First-principles data

[GGA-PBEsol] scandium titanium nitride ScTi2N3 (No. 71): Debye temperature (elastic) = 932.7 K